Computed values

r2SCAN gives the (110) surface of WPt4 (I4/m) (4.4 Å film) an average nearest-neighbor distance of 2.642 Å, a film thickness (nucleus to nucleus) of 3.243 Å and a minimum interatomic distance of 2.637 Å. PBEsol gives the (101) surface of Ag4Cu (P4/nmm) (11.3 Å film) a calculated E<sub>gap</sub> of 0.00 eV. r2SCAN gives the (100) surface of cesium tetrabromogallate (Pnma) (18.2 Å thick) an average nearest-neighbor distance of 2.566 Å, a film thickness (nucleus to nucleus) of 16.96 Å and a minimum interatomic distance of 2.320 Å. SevenNet-l3i5 (machine-learned potential) predicts that the (100) surface of MoCr3Rh4 (I4/mmm) (5.6 Å film) (remark: not the ground state) has a surface energy γ of 2.04 J/m². r2SCAN gives the (11-20) surface of BaCaNi<sub>4</sub>Ge<sub>2</sub> (P-6m2) (6.1 Å thick) an average nearest-neighbor distance of 2.482 Å, a film thickness (nucleus to nucleus) of 5.122 Å and a minimum interatomic distance of 2.290 Å. LDA predicts that a neutral missing Zr atom (VZr) (site 1 of 3) in Zr<sub>5</sub>Ag (P4/mmm) (silver-rich, 24 atoms/cell) (remark: doubtful: it includes the strain energy of another functional's geometry) has an E<sub>form</sub> of 2.47 eV. HSE06 predicts that the (100) surface of RuSn<sub>2</sub> (I4/mcm) (6.4 Å thick) (remark: doubtful: it includes the strain energy of another functional's geometry) has a surface energy γ of 0.95 J/m². HSE06 predicts that ScGeSbTe<sub>4</sub> (P1) has a calculated largest gap near E<sub>F</sub> of 0.358 eV and a calculated energy of the lowest unoccupied state relative to the highest occupied state of 0.358 eV.